First-principles data

Q: What does DFT (PBEsol) give for the (11-20) BaCuBi surface [P-6m2] (film 4.6 angstroms in thickness)?
A: The surface energy is 0.64 J/m2.

Task: estimate the PET-OMat-S (machine-learned potential) result for the (010) HfTaNiSi2 surface [C2/m] (film 7.6 angstroms in thickness).
Answer: surface energy 2.28 J/m2

Task: estimate the r2SCAN+SOC result for the (001) YNbSi surface [I4/mmm] (film 15.5 angstroms in thickness) (remark: doubtful: it includes the strain energy of another functional's geometry).
Answer: surface energy 0.84 J/m2

Q: What does MACE-MPA-0 (machine-learned potential) give for the (11-20) AlSnS2 surface [R-3m] (film 8.6 angstroms in thickness)?
A: The surface energy is 0.43 J/m2.

Q: What does PET-OMat-S (machine-learned potential) give for the (11-20) Mn2AuN surface [R-3m] (film 4.3 angstroms in thickness)?
A: The surface energy is 1.44 J/m2.

Task: estimate the DFT (PBEsol) result for the (100) In5AsSb4 surface [I-4] (film 10.2 angstroms in thickness) (remark: doubtful: the cells may differ in a second way, such as a distortion that only some of them made, so their differences needn't come from the stated change).
Answer: surface energy 0.55 J/m2

Q: What does r2SCAN+SOC give for the (11-20) AuAgCuIn surface [P3m1] (film 7.5 angstroms in thickness) (remark: doubtful: it includes the strain energy of another functional's geometry)?
A: The surface energy is 0.61 J/m2.

Task: estimate the DFT (PBEsol) result for the (110) CaPtPdIn surface [F-43m] (film 7.1 angstroms in thickness).
Answer: surface energy 0.84 J/m2

Q: What does DFT (PBEsol) give for the (10-11) surface of Nb6Cr7 [R-3m] (4.2 Å film)?
A: The surface energy is 3.13 J/m2.

Q: What does HSE06 hybrid DFT give for the (110) Mg3AgCu2 surface [P4/mmm] (film 4.4 angstroms in thickness) (remark: doubtful: it includes the strain energy of another functional's geometry)?
A: The surface energy is 0.90 J/m2.

Task: estimate the PET-MAD-S 1.6 (machine-learned potential) result for the (110) surface of GeSiC [I41md] (3.6 Å film).
Answer: surface energy 1.32 J/m2

Q: What does DFT (PBEsol) give for the (11-20) Mg4Pt2GaSi surface [P-6m2] (film 6.5 angstroms in thickness)?
A: The surface energy is 1.23 J/m2.